First-principles data

MgIn2 (C2/c), (001) surface, 13.7 Å film; PBEsol; work function φ 3.94 eV
RuCoNiAl intermetallic, (100)-oriented slab, with a thickness of about 7 Å; HSE12s (remark: doubtful); work function φ 4.16 eV
CaScPt2Al (I-4m2), (100) surface, 10.4 Å film; rev-vdW-DF2; work function φ 3.50 eV
Au2Zn3 intermetallic (P-3m1, No. 164), (11-20) facet, t_film = 8.6 Å; HSE06; work function φ 4.50 eV
CaIrO3 (Pnma), (001) surface, 10.5 Å film; LDA; work function φ 4.54 eV
Sc3Ru2NiSn3 intermetallic, (10-10)-oriented slab, slab thickness of about 13 Å, indexed in the ordered cell, Sc atoms nearest the surface replaced with Hf; PBEsol; work function φ 4.25 eV
LaIrZn (Pnma), (100) surface, 10.6 Å film; optB88-vdW; work function φ 4.32 eV
Ag3Cu intermetallic (P4/mmm, No. 123), (110) facet, t_film = 8.0 Å; PBEsol (remark: doubtful); work function φ 4.35 eV
barium indium germanide (BaInGe) (P3m1, No. 156), (11-20) facet, t_film = 11.4 Å; PBEsol; work function φ 3.57 eV
MnAu3 (P63/mmc), (0001) surface, 11.7 Å film; HSE06 (remark: not the ground state); work function φ 4.85 eV
lanthanum cobalt boride (LaCo4B4) (P42/n, No. 86), (001) facet, t_film = 3.8 Å; PBEsol; work function φ 4.52 eV
Y5PdAl4 (P4/mmm), (110) surface, 5.0 Å film; HSE06; work function φ 3.04 eV
FePt2Au intermetallic (P4/mmm, No. 123), (110) facet, t_film = 5.9 Å; v2-sregTM; work function φ 5.20 eV
PdSn intermetallic (P63/mmc, No. 194), (10-10) facet, t_film = 14.1 Å; HISS; work function φ 4.28 eV
Ta2W4Mo intermetallic (Cm, No. 8), (010) facet, t_film = 9.0 Å; vdW-DF-C09; work function φ 4.45 eV
RuRh2Co2Al5 (Cm), (010) surface, 6.2 Å film; PBEsol; work function φ 4.84 eV
Pd6AuIn5 intermetallic (Immm, No. 71), (001) facet, t_film = 6.8 Å; r²SCAN; work function φ 4.49 eV
strontium platinum arsenide (SrPtAs) (P-6m2, No. 187), (11-20) facet, t_film = 4.3 Å; r2SCAN+SOC; work function φ 3.54 eV
Mg3Ir2Ag intermetallic (P4/mmm, No. 123), (110) facet, t_film = 11.2 Å; optB88-vdW; work function φ 4.70 eV
ScIrCoGa intermetallic (F-43m, No. 216), (110) facet, t_film = 6.4 Å; r²SCAN (remark: doubtful: the cells may be in different spin or electronic states, so their differences needn't come from the stated change); work function φ 4.09 eV
Ag3InSn2 intermetallic (Cmcm, No. 63), (010) facet, t_film = 12.8 Å; HSEsol; work function φ 4.35 eV
Ti2Ru3Al intermetallic (P4/mmm, No. 123), (101) facet, t_film = 8.6 Å; PBEsol; work function φ 3.67 eV
Hf5Rh4Cu (P4/mmm), (110) surface, 9.2 Å film; vdW-DF3-opt2; work function φ 4.22 eV
AgZnTe2, (110) film, about 9 Å thick, with S for the outermost Te; PBEsol (remark: doubtful: the cells may differ in a second way, such as a distortion that only some of them made, so their differences needn't come from the stated change); work function φ 5.34 eV